1. α-cristobalite SiO2(101) with a single-silanol density of 4.9 nm⁻², band of the O-H stretch of weakly hydrogen-bonded OH bonded to Si (one mode per cell) at the reacting site before the step O-HfCl3* + iPrOH → O-HfCl2(OiPr)* + HCl (earlier: HfCl4 binds at O-H and loses Cl as HCl), 1.6 nm² cell: r2SCAN+rVV10 (remark: such values missed their lab check in r2SCAN+rVV10) harmonic wavenumber 3783 cm-1, harmonic wavenumber with D in place of H 2756 cm-1
2. antipolar Pbca phase of HfO2 with Na substituted on 6.25% of the cation sites and 4.69% of the O sites vacant for charge compensation, stress-free, one quasi-random Hf30Na2O61 cell: DFT (r2SCAN) (remark: not checked against measurements) shortest edge of the pseudocubic cell 5.006 Å, middle edge of the pseudocubic cell 5.111 Å, longest edge of the pseudocubic cell 5.222 Å
3. reaction NH* → H* + N* on Al/Co-terminated CoAl(110) precovered with 14.3 Al per nm², 0.91 nm² cell: optB88-vdW//rev-vdW-DF2 (remark: the same calculation in rev-vdW-DF2 missed its lab check on clean surfaces' barriers) activation barrier from the adsorbed reactant 1.73 eV, energy of the transition state less that on the clean surface, both relative to the gas -0.61 eV
4. loss of one H atom from adsorbed CH3CH2I to the Mo(110) surface, leaving CH3CHI* and H*, at a PF3 precoverage of 3.6 per nm², 1.12 nm² cell: harmonic transition-state theory on optB88-vdW//rev-vdW-DF2 (remark: the same calculation in rev-vdW-DF2 missed its lab check on clean surfaces' barriers; the path may rise further; only an estimate, as no saddle converged; further bonds break past the saddle) log10 of the forward rate constant in s⁻¹ (200 °C) -3.7, log10 of the forward rate constant in s⁻¹ (300 °C) -0.6, log10 of the forward rate constant in s⁻¹ (400 °C) 1.7
5. polar orthorhombic HfO2 (space group 29) with cation-site Er at 6.25% and compensating O vacancies on 1.56% of the O sublattice, (001) film at 0% biaxial strain, one quasi-random Hf30Er2O63 cell, uniform polarization reversal with the polar and spacer layers swapping roles: r2SCAN+rVV10 (remark: not checked against measurements) switching barrier 66.8 meV per formula unit, energy of the reversed state relative to the start, with the dopants left in place 15.7 meV per formula unit, spontaneous polarization (half the charge switched along c) 49.9 μC/cm²
6. an extra Hf atom in amorphous ZrB2, relaxed from the largest voids, mean over sites: DFT (r2SCAN) (remark: a learned potential made the glass) Bader charge of Hf (at the easiest hop's saddle) 1.11 e, Bader volume of Hf (at the easiest hop's saddle) 15.9 Å³, magnetic moment of Hf (at the easiest hop's saddle) 0 μB, distance from Hf to its nearest atom (at the easiest hop's saddle) 2.29 Å
7. a-In–Ga–Zn–O with cation ratio In:Ga:Zn = 4:2:3, O atom (neighbours Zn at 2.00 Å (which has 3 O), Zn at 2.10 Å (4 O), In at 2.12 Å (3 O), In at 2.21 Å (6 O); 2.72 Å from the defect) at an O vacancy holding one H (charge 0; as H on metal; the missing O was bonded to 2 In and 2 Zn; nearest metals In at 1.9 Å, Zn at 2.2 Å, In at 2.3 Å, Zn at 2.3 Å and In at 3.3 Å): LAK on r2SCAN geometries (remark: a learned potential made the glass; this form is never the stable one in HSE06) net s spin on the atom (in its PAW sphere) 0.004 electrons, net p spin on the atom (in its PAW sphere) 0.040 electrons
8. AlN(0001) with a 3/4 ratio of F to top-layer Al, after replacement of 3.0 N per nm² with 3 F per N, 1.00 nm² cell: r2SCAN+rVV10 (remark: a rebuilt layer, which a real surface needn't reach; the polar slab has an unscreened field) mean Bader charge before the modification (surface Al bonded to 1 F of the added atoms) 2.52 e, mean Bader charge after the modification (surface Al bonded to 1 F of the added atoms) 2.54 e, mean length of the intact back bonds to F, N before the modification (surface Al bonded to 1 F of the added atoms) 1.922 Å, mean length of the intact back bonds to F, N after the modification (surface Al bonded to 1 F of the added atoms) 1.912 Å
9. splitting of Al(CH3)F* into co-products AlF* and CH3* on the (111) face of platinum: rev-vdW-DF2 (remark: this method missed its lab check; a bond is so stretched that an adsorbate may be little more than its pieces) activation barrier from the adsorbed reactant 0.00 eV
10. unpassivated Si(111) surface in the 2×2 adatom–rest-atom structure, Hf atom (bonded to 4 Cl, and to Si of the surface) of intact adsorbed HfCl4, coverage 0.65 per nm²: PBEsol ΔSCF on r2SCAN+rVV10 geometries (remark: its lab check passed, but had no case like this; the real surface's full reconstruction is left out; partly dissociated, with a bond stretched by over 18%; its calibration, in a metal, may not carry over; at best metastable, as a reacted form is lower; less sure, as electrons probably drifted into a level that the hole pulls down; less sure for a transition metal in a compound) core-level Hf 4f7/2 binding energy (from the vacuum level of the adsorbate-free surface, calibrated to one measured line) 21.36 eV
11. wurtzite gallium mononitride, H_{i}–Li_{Ga} complex, charge +1, spin 1, about Cs symmetry, nucleus: Ga with 4 N at 1.93 to 1.95 Å, 1.95 Å from the atom with the most spin, mean of 2 alike, the higher in isotropic coupling's size of 2 such: hybrid DFT (HSE06) (remark: the isotropic part lacks core polarization) isotropic ⁶⁹Ga hyperfine coupling a -56.7 MHz, axial ⁶⁹Ga hyperfine coupling b (A∥ = a + 2b) 1.08 MHz
12. hydroxylated α-Al2O3(0001) (15.3 bridging OH/nm²), Cl atom (bonded to W; accepting an H bond from O) of intact adsorbed WOCl4, coverage 0.73 per nm²: HSE06 ΔSCF on r2SCAN+rVV10 geometries (remark: not checked against measurements; a bond of the surface opens) core-level Cl 2p3/2 binding-energy shift (relative to Cl bonded to W in gaseous WOCl4) -3.54 eV